Simulation summary

At the r²SCAN + T-matrix and Boltzmann transport level, Ir at the Si position in beta-SiC (charge +1, no free-carrier scattering, 1e20 defects/cm³) (remark: this method missed its lab check on dopants that give free carriers; the defect's scattering is probably a little low) shows a LTC at room temperature with the defect modelled solely by changes in interatomic force constants of 368 W/(m K).